DFT results

the gas-phase oxidative addition Co(CO)2(NO) + HCl → CoHCl(CO)2(NO) by transition-state theory with Eckart tunneling on ωB97M-V//ωB97X-D3(BJ) (remark: this method missed its lab check on rates; spin-contaminated; may be far slower at low pressure) -> log10 of the reaction probability per collision (100 °C, high-pressure limit) -7.1, log10 of the reaction probability per collision (200 °C, high-pressure limit) -6.5, log10 of the reaction probability per collision (300 °C, high-pressure limit) -6.0, log10 of the reaction probability per collision (400 °C, high-pressure limit) -5.7
amorphous Si3N4 with 4.3×10¹⁴ cm⁻² NH2 and 4.3×10¹⁴ cm⁻² NH, reaction N-H* + SiHCl3 → N-SiHCl2* + HCl, 1.16 nm² cell, gas at 10 Pa by transition-state theory on rev-vdW-DF2//r²SCAN+rVV10 (remark: this method missed its lab check on sticking probabilities; its edge-sharing tetrahedra may be unusually reactive; one patch of a glass that a learned potential made; the slab has a lower form) -> log10 of the reaction probability per collision (250 °C) -2.3
gas-phase protolysis Mo(CH2CHCH2)Cp(CO)2 + HCOOH → Mo(HCOO)Cp(CO)2 + CH3CHCH2 by transition-state theory with Eckart tunneling on ωB97M-V//ωB97X-D3(BJ) (remark: this method missed its lab check on rates; a lower saddle may exist) -> log10 of the reaction probability per collision (100 °C, high-pressure limit) -21.0, log10 of the reaction probability per collision (200 °C, high-pressure limit) -17.7, log10 of the reaction probability per collision (300 °C, high-pressure limit) -15.5, log10 of the reaction probability per collision (400 °C, high-pressure limit) -13.9
bare TiN(100) slab, reaction MoOCl4 → MoOCl3* + Cl* at a full inhibitor layer of butylphosphonic acid (bound by BuPO3H2 → PC4H10O3* + ½ H2; 5.6 per nm²), 1.78 nm² cell, gas at 10 Pa by transition-state theory on rev-vdW-DF2//r²SCAN+rVV10 (remark: not checked against measurements; a surface atom is drawn up, over an unknown barrier; each molecule is taken to wait as the bound ion; from a constrained structure, not a true saddle; its electronic state is in doubt; with estimated vibrations) -> log10 of the reaction probability per collision (400 °C) -45.4
the gas-phase addition MoO2Cl2 + SiH2Cl2 → MoO(SiH2ClO)Cl3 by transition-state theory with Eckart tunneling on ωB97M-V//ωB97X-D3(BJ) (remark: not checked against measurements; may be far slower at low pressure) -> log10 of the reaction probability per collision (100 °C, high-pressure limit) -16.9, log10 of the reaction probability per collision (200 °C, high-pressure limit) -14.6, log10 of the reaction probability per collision (300 °C, high-pressure limit) -13.1, log10 of the reaction probability per collision (400 °C, high-pressure limit) -12.0
gas-phase silylation reaction IrH(CO)4 + Si2H6 → Ir(SiH3)(CO)4 + SiH4 by transition-state theory with Eckart tunneling on ωB97M-V//ωB97X-D3(BJ) (remark: not checked against measurements) -> log10 of the reaction probability per collision (100 °C, high-pressure limit) -37.9, log10 of the reaction probability per collision (200 °C, high-pressure limit) -30.9, log10 of the reaction probability per collision (300 °C, high-pressure limit) -26.2, log10 of the reaction probability per collision (400 °C, high-pressure limit) -22.9
Mo (110), bare, reaction Mo(C6H6)2 → C12H11Mo* + H* (by C-H scission) at a full inhibitor layer of butanethiol (bound by BuSH → C4H9S* + ½ H2; 5.9 per nm²), less one molecule per cell,, 1.54 nm² cell, gas at 10 Pa by transition-state theory on r²SCAN+rVV10 (remark: not checked against measurements; a spectator ligand has slipped on or left its metal; a structure isn't fully relaxed; with estimated vibrations) -> log10 of the reaction probability per collision (250 °C) -27.8
ligand-exchange channel of the gas-phase TaBr5 + SiH3N(CH3)2 reaction leading to Ta(N(CH3)2)Br4 + SiH3Br by transition-state theory with Eckart tunneling on ωB97M-V//ωB97X-D3(BJ) (remark: not checked against measurements) -> log10 of the reaction probability per collision (100 °C, high-pressure limit) -9.6, log10 of the reaction probability per collision (200 °C, high-pressure limit) -9.1, log10 of the reaction probability per collision (300 °C, high-pressure limit) -8.7, log10 of the reaction probability per collision (400 °C, high-pressure limit) -8.4
the gas-phase oxidative addition Ni(CO)3 + CH3CH2I → Ni(C2H5)I(CO)3 by transition-state theory with Eckart tunneling on ωB97M-V//ωB97X-D3(BJ) (remark: this method missed its lab check on rates; may be far slower at low pressure; backside and radical paths weren't searched) -> log10 of the reaction probability per collision (100 °C, high-pressure limit) -19.5, log10 of the reaction probability per collision (200 °C, high-pressure limit) -16.4, log10 of the reaction probability per collision (300 °C, high-pressure limit) -14.5, log10 of the reaction probability per collision (400 °C, high-pressure limit) -13.1
the gas-phase oxidative addition Mo(CO)5 + CH3OH → MoH(CH3O)(CO)5 by transition-state theory with Eckart tunneling on ωB97M-V//ωB97X-D3(BJ) (remark: this method missed its lab check on rates; may be far slower at low pressure) -> log10 of the reaction probability per collision (100 °C, high-pressure limit) -17.7, log10 of the reaction probability per collision (200 °C, high-pressure limit) -15.0, log10 of the reaction probability per collision (300 °C, high-pressure limit) -13.2, log10 of the reaction probability per collision (400 °C, high-pressure limit) -11.9
gas-phase reaction MoCl5 + SiF(OH)(OSiH3)2 → Mo(OSiF(OSiH3)2)Cl4 + HCl, second reactant: a molecular model of a silanol beside a fluoride; surface modeled: silica by transition-state theory with Eckart tunneling on ωB97M-V//ωB97X-D3(BJ) (remark: not checked against measurements) -> log10 of the reaction probability per collision (100 °C, high-pressure limit) -8.6, log10 of the reaction probability per collision (200 °C, high-pressure limit) -8.4, log10 of the reaction probability per collision (300 °C, high-pressure limit) -8.3, log10 of the reaction probability per collision (400 °C, high-pressure limit) -8.2
La2O3(0001) (hexagonal, hydroxylated, 10.0 OH/nm²), reaction OH* + BuSH → SBu* + H2O (BuSH = butanethiol), 1.20 nm² cell, gas at 10 Pa by transition-state theory on rev-vdW-DF2//r²SCAN+rVV10 (remark: this method missed its lab check on sticking probabilities; an upper limit; no saddle was found; the slab has a lower form; the surface has many forms, and lower ones may exist) -> log10 of the reaction probability per collision (250 °C) -0.6
gas-phase protolysis Pt(CH3)3Cp + CH3OH → Pt(CH3O)(CH3)2Cp + CH4 by transition-state theory with Eckart tunneling on ωB97M-V//ωB97X-D3(BJ) (remark: this method missed its lab check on rates) -> log10 of the reaction probability per collision (100 °C, high-pressure limit) -31.1, log10 of the reaction probability per collision (200 °C, high-pressure limit) -25.8, log10 of the reaction probability per collision (300 °C, high-pressure limit) -22.3, log10 of the reaction probability per collision (400 °C, high-pressure limit) -19.8
the gas-phase ligand exchange Ru(C2H5)Cp(CO)2 + Si2H6 → RuHCp(CO)2 + CH3CH2SiH2SiH3 by transition-state theory with Eckart tunneling on ωB97M-V//ωB97X-D3(BJ) (remark: not checked against measurements; part of the path wasn't followed, so the barrier may be higher) -> log10 of the reaction probability per collision (100 °C, high-pressure limit) -30.4, log10 of the reaction probability per collision (200 °C, high-pressure limit) -25.2, log10 of the reaction probability per collision (300 °C, high-pressure limit) -21.8, log10 of the reaction probability per collision (400 °C, high-pressure limit) -19.3
clean Si(100)-p(2×2) with buckled dimers, reaction PCl3 → PCl2* + Cl*, 1.18 nm² cell, gas at 10 Pa by transition-state theory on HSE06-D3(BJ)//r²SCAN+rVV10 (remark: r2SCAN+rVV10 missed its lab check on sticking probabilities; an upper limit; no saddle was found) -> log10 of the reaction probability per collision (250 °C) 0.0
W (110), bare, reaction SiH3(NiPr2) → SiH2(NiPr2)* + H* (SiH3(NiPr2) = (diisopropylamino)silane), 1.13 nm² cell, gas at 10 Pa by transition-state theory on rev-vdW-DF2//r²SCAN+rVV10 (remark: this method missed its lab check on sticking probabilities; an upper limit; no saddle was found) -> log10 of the reaction probability per collision (250 °C) 0.0
disordered RuO2 layer on Ru(0001), with 3.8 OH per nm² (a model of ruthenium's native oxide), reaction OH* + AcOH → OAc* + H2O (AcOH = acetic acid), 1.57 nm² cell, gas at 10 Pa by transition-state theory on rev-vdW-DF2//r²SCAN+rVV10 (remark: this method missed its lab check on sticking probabilities; an upper limit; its electronic state is in doubt; no saddle was found; one patch of a glass that a learned potential made; the path is probably at a poor site) -> log10 of the reaction probability per collision (250 °C) 0.0
amorphous Al2O3 with 7.2×10¹⁴ OH/cm², reaction [C2H5O]* + Mo(PhEt)2 → [C2H5O]Mo(PhEt)* + PhEt (Mo(PhEt)2 = bis(ethylbenzene)molybdenum) at a full inhibitor layer of ethanol (bound by EtOH + OH* → C2H5O* + H2O; 5.4 per nm²), less one molecule per cell,, 1.11 nm² cell, gas at 10 Pa by transition-state theory on optB88-vdW//r²SCAN+rVV10 (remark: not checked against measurements; from a constrained structure, not a true saddle; one patch of a glass that a learned potential made; the slab has a lower form; the top may be a constrained point on the way into the layer; with estimated vibrations) -> log10 of the reaction probability per collision (250 °C) -24.3
the gas-phase ligand exchange Pt(CH3)2(CO)2 + SiH2Cl2 → Pt(CH3)Cl(CO)2 + SiH2ClCH3 by transition-state theory with Eckart tunneling on ωB97M-V//ωB97X-D3(BJ) (remark: not checked against measurements; part of the path wasn't followed, so the barrier may be higher) -> log10 of the reaction probability per collision (100 °C, high-pressure limit) -29.7, log10 of the reaction probability per collision (200 °C, high-pressure limit) -24.8, log10 of the reaction probability per collision (300 °C, high-pressure limit) -21.6, log10 of the reaction probability per collision (400 °C, high-pressure limit) -19.3
oxidative addition RhCl(PF3)2(g) + Si2H6(g) → Rh(SiH3)2Cl(PF3)2(g) by transition-state theory with Eckart tunneling on ωB97M-V//ωB97X-D3(BJ) (remark: this method missed its lab check on rates; in ωB97M-V at 300 °C it's limited by collisions, so only an upper bound; overstated, as the saddle lies below the reactants; may be far slower at low pressure) -> log10 of the reaction probability per collision (100 °C, high-pressure limit) 0.0, log10 of the reaction probability per collision (200 °C, high-pressure limit) 0.0, log10 of the reaction probability per collision (300 °C, high-pressure limit) 0.0, log10 of the reaction probability per collision (400 °C, high-pressure limit) -0.1
protolytic elimination of CH3CHCH2 from Ir(CH2CHCH2)(CO)3 + N2H4 to form Ir(NH2NH)(CO)3 in the gas phase by transition-state theory with Eckart tunneling on ωB97M-V//ωB97X-D3(BJ) (remark: this method missed its lab check on rates) -> log10 of the reaction probability per collision (100 °C, high-pressure limit) -15.4, log10 of the reaction probability per collision (200 °C, high-pressure limit) -13.4, log10 of the reaction probability per collision (300 °C, high-pressure limit) -12.1, log10 of the reaction probability per collision (400 °C, high-pressure limit) -11.1
the gas-phase abstraction Rh(C2H4)2(acac) + OH → Rh(CH3C(O)CHC(CH2)O)(C2H4)2 + H2O, acac: acetylacetonate by transition-state theory with Eckart tunneling on ωB97M-V//ωB97X-D3(BJ) (remark: not checked against measurements) -> log10 of the reaction probability per collision (100 °C, high-pressure limit) -3.9, log10 of the reaction probability per collision (200 °C, high-pressure limit) -3.8, log10 of the reaction probability per collision (300 °C, high-pressure limit) -3.7, log10 of the reaction probability per collision (400 °C, high-pressure limit) -3.6
amorphous SiO2 with 4.1×10¹⁴ OH/cm², reaction O-H* + HfCp(NMe2)3 → O-Hf(C5H5)(NMe2)2* + HNMe2 (HfCp(NMe2)3 = (cyclopentadienyl)tris(dimethylamido)hafnium) at a full inhibitor layer of trimethoxy(propyl)silane (bound by Si(nPr)(OMe)3 + H* → SiC5H13O2* + CH4O; 2.8 per nm²), 1.45 nm² cell, gas at 10 Pa by transition-state theory on ωB97M-V//r²SCAN+rVV10 (remark: not checked against measurements; a higher saddle may lie on the way; no saddle was found; one patch of a glass that a learned potential made; the products lie above the transition state; the slab has a lower form; with estimated vibrations) -> log10 of the reaction probability per collision (250 °C) -28.5
gas-phase reaction CoCp2 + Si(OH)(NH2)3 → Co(OSi(NH2)3)Cp + CpH, second reactant: a molecular model of a silanol on nitride; surface modeled: silicon nitride by transition-state theory with Eckart tunneling on ωB97M-V//ωB97X-D3(BJ) (remark: not checked against measurements; another of the model's groups binds in the highest saddle, which may lie too low; needs a change of spin, so may be far slower) -> log10 of the reaction probability per collision (100 °C, quartet path, high-pressure limit) -12.0, log10 of the reaction probability per collision (200 °C, quartet path, high-pressure limit) -10.7, log10 of the reaction probability per collision (300 °C, quartet path, high-pressure limit) -9.8, log10 of the reaction probability per collision (400 °C, quartet path, high-pressure limit) -9.2